At the DFT-r2SCAN level, InGaZnO4 (R3m) with W on 4% of the In sites (4.9×10²⁰ cm⁻³) (crystal with Ga and Zn in separate layers, periodic array of neutral dopants, at the undoped r2SCAN lattice, site symmetry 3m, no spin-orbit coupling) (remark: not checked against measurements; dopant states pin the Fermi level, so the carrier count is an estimate) shows an E − E_VBM of the second-lowest majority-spin W d level in the conduction band, band average of 2.42 eV, an E_min − E_VBM of the second-lowest majority-spin W d level in the conduction band of 2.41 eV, a second-lowest majority-spin W d CB-level top, E − E_VBM of 2.42 eV, an occupancy of the second-lowest spin-majority W d band inside the conduction band of 62 % and a share on W of the second-lowest majority-spin W d level in the conduction band of 73 %.